Calculated properties

We ran MEAM (force field) on Co5Cr (#123) (remark: without LO-TO splitting) and found that its ω_max(Γ) is 240 cm⁻¹.

When Rh2CrGe (#139) is calculated with DFT-LDA, the formation energy is -0.32 eV/atom.